Simulation summary

Crystal, System, Method, Remark, Result
HCN adsorbed on Ni(111), -, optB88-vdW//rev-vdW-DF2, the same calculation in rev-vdW-DF2 missed its lab check, "adsorption energy ΔE_ads (exothermic negative) -1.55 eV; reaction energy to form it from the gases CH4, NH3 and H2 1.55 eV"
EtSH adsorbed on α-cristobalite SiO2(101) with 4.9 Si-CH3 per nm², "coverage 0.61 per nm², intact", RPA+rSE@PBEsol//r²SCAN+rVV10, not checked against measurements, adsorbate binding energy Eb (more negative = stronger binding) -0.32 eV
SiH2Cl2 adsorbed on TiN(111) with a full monolayer of NH at the next N lattice sites, "coverage 1.08 per nm², intact", RPA@PBEsol//r²SCAN+rVV10, not checked against measurements; an idealized termination, adsorbate binding energy Eb (more negative = stronger binding) -0.28 eV
"tricarbonyl(1,3-cyclohexadiene)ruthenium adsorbed on W(110), with half a layer of O in threefold hollows (2×1)", "coverage 0.88 per nm², intact", vdW-DF2, not checked against measurements; a bond of the surface opens, adsorbate binding energy Eb (more negative = stronger binding) -0.38 eV
SiMe(OMe)3 adsorbed on bare Cu(111), "coverage 1.14 per nm², intact", r²SCAN+rVV10, this method missed its lab check, adsorbate binding energy Eb (more negative = stronger binding) -1.02 eV
"CO2 adsorbed on fluorinated α-Al2O3(0001), with 15.3 bridging F per nm²", "coverage 0.73 per nm², intact", r²SCAN+rVV10, not checked against measurements, adsorbate binding energy Eb (more negative = stronger binding) -0.18 eV
EtOH adsorbed on bare monoclinic HfO2(001), "coverage 0.95 per nm², intact", r²SCAN+rVV10, "the surface is metastable, as it has a lower form; at best metastable, as a reacted form is lower in r2SCAN+rVV10", adsorbate binding energy Eb (more negative = stronger binding) -1.87 eV
"distorted cubic TaN(100), bare, with adsorbed NO", "coverage 0.65 per nm², intact", r²SCAN+rVV10, "this method missed its lab check; the program warned about an electronic state; the thin slab distorts; the surface is metastable, as it has a lower form; a bond of the surface opens", adsorbate binding energy Eb (more negative = stronger binding) -3.47 eV
C(CHCH2)CHCHCHCHCH ring adsorbed on Ru(10-15), -, optB88-vdW//rev-vdW-DF2, the same calculation in rev-vdW-DF2 missed its lab check, adsorption energy ΔE_ads (exothermic negative) -3.67 eV; formation energy referenced to gas-phase CH4 and H2 5.11 eV
CH3OH on the (110) surface of molybdenum, -, optB88-vdW//rev-vdW-DF2, the same calculation in rev-vdW-DF2 missed its lab check, "adsorption energy ΔE_ads (exothermic negative) -0.87 eV; reaction energy to form it from the gases CH4, H2O and H2 0.28 eV"
"atomic F adsorbed on Si0.5Ge0.5(100), with OH on each dimer's Si and H on its Ge, on alternate sides of the row", coverage 0.82 per nm², rev-vdW-DF2//r²SCAN+rVV10, not checked against measurements; one random arrangement of the alloy; a bond of the surface opens, adsorbate binding energy Eb (more negative = stronger binding) -4.37 eV; E_ads (vs. ½ F2) -3.19 eV
PH3 on clean Ir(111), "coverage 0.98 per nm², intact", rev-vdW-DF2, "the same calculation in r2SCAN+rVV10 missed its lab check; at best metastable, as a reacted form is lower in r2SCAN+rVV10", adsorbate binding energy Eb (more negative = stronger binding) -1.83 eV
cyclo[CH2CH2CH2CHCH] adsorbed on Si/Ti-terminated C54-TiSi2(131) (axes a < b < c), -, optB88-vdW//rev-vdW-DF2, the same calculation in rev-vdW-DF2 missed its lab check, adsorption energy ΔE_ads (exothermic negative) -1.26 eV; formation energy referenced to gas-phase CH4 and H2 3.54 eV
"BuSH adsorbed on bare Ge(100), with buckled dimers (p(2×2))", "coverage 0.78 per nm², intact", RPBE-D3//r²SCAN+rVV10, the same calculation in r2SCAN+rVV10 missed its lab check, adsorbate binding energy Eb (more negative = stronger binding) -0.99 eV
"WOCl4/Si(100)-p(2×2), clean surface with buckled dimers", "coverage 0.85 per nm², intact", ωB97M-V//r²SCAN+rVV10, "the same calculation in r2SCAN+rVV10 missed its lab check; not fully relaxed; at best metastable, as a reacted form is lower in r2SCAN+rVV10", adsorbate binding energy Eb (more negative = stronger binding) -3.30 eV
SiH2Cl2 adsorbed on bare AlN(10-10), "coverage 1.08 per nm², intact", rev-vdW-DF2//r²SCAN+rVV10, "not checked against measurements; at best metastable, as a reacted form is lower in r2SCAN+rVV10", adsorbate binding energy Eb (more negative = stronger binding) -0.79 eV